RPBE at r2SCAN's lattice predicts that Al on Si's site next to C on Si's site in beta-Si3N4 (P63/m) (charge -1, Cs symmetry, local vibrational mode: the highest of 2, in a phonon gap) (remark: its lab check passed, but had no case like this) has a harmonic wavenumber of 816 cm-1.